Calculated properties

titanium substituting for indium near the interface of amorphous HfO2 on amorphous In2O3 (within non-crystalline In2O3, 3.0 Å from interface no. 1) was studied in TASK (remark: one site in one model; a metastable level in HSE06; the glass itself may hold the carrier), where its thermodynamic transition level ε(+2/+1) relative to the valence band maximum of amorphous In2O3 equals 0.21 eV.